First-principles data

Calculations on the carbon-chlorine pair (C_Si–Cl_C) in 4H-carborundum (4H polytype, charge +3, on the Si site with 4 C at 1.88 to 1.89 Å and the C site with 4 Si at 1.88 to 1.90 Å, atom: Si with 3 C at 1.82 Å and 1 Cl at 2.22 Å, 2.2 Å from the defect) with HSE06 ΔSCF on r2SCAN geometries (remark: such values missed their lab check; the frozen core may make Si's shifts 10 to 20% too large) yield a ΔE_B(Si 2p) relative to the same site in the perfect lattice of 2.02 eV and a Si 2p BE shift referenced to the mean over Si sites in the pristine host of 2.00 eV.
Calculations on Hf on Si's site next to a vacancy of N in beta-Si3N4 [P63/m] (charge -3, on the N site with 3 Si at 1.73 to 1.74 Å, atom: Si with 3 N at 1.82 to 1.84 Å, 1.6 Å from the defect) with PBEsol ΔSCF on r2SCAN geometries (remark: such values missed their lab check; the frozen core may make Si's shifts 10 to 20% too large) yield a ΔBE(Si 2p) vs. defect-free bulk of -3.24 eV.
With HSE06 ΔSCF, we obtain for a Si atom (bonded to 2 O at 1.59 to 1.67 Å, 1 C at 2.02 Å and 1 Si at 2.63 Å; 1.4 Å from the defect's centre; 1.5 Å into the amorphous SiO2 from the interface at the C face (000-1) of 4H-SiC) at an O vacancy (charge 0; 2.5 Å into the amorphous SiO2 from the interface at the C face (000-1) of 4H-SiC) in a stack of SiO2 on the {0001} faces of 4H-SiC (remark: atoms' shifts narrowly missed their lab check; one small model of the interface; the frozen core made Si's shifts 12% too large in test molecules) a Si 2p binding energy shift with respect to the same atom without the defect of -0.40 eV.
Calculations on a Si atom (bonded to 4 O at 1.58 to 1.78 Å; 2.6 Å from the defect's centre; 4.9 Å into the amorphous SiO2 from the interface) at an O vacancy (charge +2; 3.0 Å into the amorphous SiO2 from the interface) in a stack of orthorhombic Hf0.5Zr0.5O2(100)/amorphous SiO2 stack with PBEsol ΔSCF on HSE06 geometries (remark: atoms' shifts narrowly missed their lab check; one small model of the interface; the alloy is an ordered stand-in; the frozen core made Si's shifts 12% too large in test molecules) yield a Si 2p binding energy shift with respect to the same atom without the defect of 1.99 eV, an initial-state part of the defect-induced Si 2p BE shift (same atom, with vs. without the defect) of 2.05 eV and a ΔE_B^final(Si 2p), screening term only, vs. the same atom without the defect of -0.06 eV.
Calculations on a Si atom (bonded to 4 O at 1.59 to 1.72 Å; 3.8 Å from the defect's centre; 1.7 Å into the amorphous SiO2 from the interface) at an O vacancy with added H (charge +3; 0.9 Å into the amorphous HfO2 from the interface) in a stack of amorphous HfO2 on amorphous SiO2 with HSE06 ΔSCF (remark: atoms' shifts narrowly missed their lab check; one small model of the interface; includes a wider rearrangement of the stack; atoms move off their sites; the passivant doesn't stay bonded at the defect; the frozen core made Si's shifts 12% too large in test molecules) yield a Si 2p XPS peak shift toward higher binding energy from the average position inside the amorphous SiO2 before the defect is introduced of 1.46 eV.
With r2SCAN ΔSCF on HSE06 geometries, we obtain for a Si atom (bonded to 3 O at 1.58 to 1.60 Å and 1 H at 1.60 Å; bonded to the added H; 1.9 Å into the amorphous SiO2 from the interface at the Ga face (0001) of GaN) at an O vacancy with added H (charge +1; 0.9 Å into the amorphous SiO2 from the interface at the Ga face (0001) of GaN) in a stack of SiO2 on the polar planes of GaN (remark: atoms' shifts narrowly missed their lab check; one small model of the interface; the frozen core made Si's shifts 12% too large in test molecules) a Si 2p binding energy shift with respect to the same atom without the defect of 0.71 eV.
With HSE06 ΔSCF, we obtain for a Si atom (bonded to 1 P at 2.33 Å and 3 Si at 2.37 to 2.42 Å; bonded to the added P; 1.6 Å into the Si from the interface) at a Si dangling bond (backed by two Si and one O) with P in place of the Si (charge 0; 0.4 Å into the Si from the interface) in a stack of Si(001) with an overlayer of HfO2 (remark: atoms' shifts narrowly missed their lab check; one small model of the interface; the frozen core made Si's shifts 12% too large in test molecules) a Si 2p binding energy shift with respect to the same atom without the defect of 0.28 eV.
Calculations on a Si atom (bonded to 2 Si at 2.36 to 2.50 Å and 1 Ge at 2.40 Å; 2.0 Å from the defect's centre; 3.5 Å into the Si0.5Ge0.5 from the interface) at a Si vacancy (charge 0; 4.9 Å into the Si0.5Ge0.5 from the interface) in a stack of fully strained Si0.5Ge0.5 on Si(001) with PBEsol ΔSCF on HSE06 geometries (remark: atoms' shifts narrowly missed their lab check; one small model of the interface; the frozen core made Si's shifts 12% too large in test molecules) yield a Si 2p binding energy minus its average over interior sites of the Si0.5Ge0.5 without the defect of 0.02 eV, a ΔE_init(Si 2p) relative to the mean binding energy inside defect-free Si0.5Ge0.5 of 0.39 eV and a screening contribution to the Si 2p core-level shift, referenced to the average inside the Si0.5Ge0.5 without the defect of -0.37 eV.